| crystal | theory | new Mg–Cl bond length in the first product [Å] | MBO(Mg–Cl) for the new bond in the first product | Hirshfeld charge of Mg in the first product [e] | new H–C bond length in the second product [Å] | Mayer bond index for the H-C bond formed in the second product |
|---|---|---|---|---|---|---|
| gas-phase protolysis MgCp2 + HCl → MgCpCl + CpH | ωB97X-D3(BJ) | 2.19 | 0.96 | 0.56 | 1.11 | 0.92 |